Simulation summary

Task: estimate the r2SCAN-L result for CaNi<sub>2</sub>Sb<sub>2</sub> [P4/nmm] (remark: doubtful: it includes the strain energy of another functional's geometry).
Answer: total-energy difference E − E_I4/mmm -23.89 meV/atom

Task: estimate the EAM (force field) result for PtAg<sub>3</sub> [P6<sub>3</sub>/mmc] (started as Cmcm).
Answer: total-energy difference E − E_I4/mmm 232.3 meV/atom

Task: estimate the MACE-MPA-0 (machine-learned potential) result for SnSe [F-43m].
Answer: total-energy difference E − E_I4/mmm 220.5 meV/atom

Task: estimate the BEEF-vdW result for Ag2Cu5 [R-3m] (remark: doubtful: it includes the strain energy of another functional's geometry).
Answer: total-energy difference E − E_I4/mmm 36.59 meV/atom

Task: estimate the RPA@PBEsol result for CrFe<sub>2</sub>Ru [P4mm] (remark: not the ground state; doubtful: it includes the strain energy of another functional's geometry).
Answer: total-energy difference E − E_I4/mmm -40.92 meV/atom